Formula & Space group & Case & Method & Remark & Energy of substitution [eV] \\
\hline
La2Au3GaAl4 & C222 & point defect Lu_La, 1 in 6 & HSE06 hybrid DFT & doubtful: it includes the strain energy of another functional's geometry & 0.89 \\